Computed values

chromium gold gallium carbide (Cr<sub>4</sub>AuGaC<sub>2</sub>) (space group P-6m2, hexagonal), Ga<sub>Cr</sub> (q = 0) (site 1 of 2), 32-atom simulation cell by r²SCAN (remark: doubtful: the cells may be in different spin or electronic states, so their differences needn't come from the stated change) → mean outward shift of the defect site's first shell of neighbours 0.036 Å, largest shift of a host atom 0.142 Å
indium aluminum arsenide (In<sub>5</sub>AlAs<sub>6</sub>) (space group P-1, triclinic), V<sub>In</sub> (q = 0) (site 1 of 3), 36-atom simulation cell by r²SCAN → mean outward shift of the defect site's first shell of neighbours -0.401 Å, largest shift of a host atom 1.949 Å
Sc-Co-In compound Sc<sub>3</sub>Co<sub>2</sub>In<sub>4</sub> (space group P-6, hexagonal), V<sub>Co</sub> (q = 0) (9-fold site), 27-atom simulation cell by r²SCAN → mean outward shift of the defect site's first shell of neighbours -0.007 Å, largest shift of a host atom 0.083 Å
calcium palladium antimonide (Ca<sub>2</sub>Pd<sub>3</sub>Sb<sub>2</sub>) (space group C2/m, monoclinic), Sb<sub>Ca</sub> (q = 0), 28-atom simulation cell by r²SCAN → mean outward shift of the defect site's first shell of neighbours 0.031 Å, largest shift of a host atom 0.322 Å